Calculated properties

rhombohedral CoNi2TeO6 in R3 by r2SCAN => volume 10.5 Å³/atom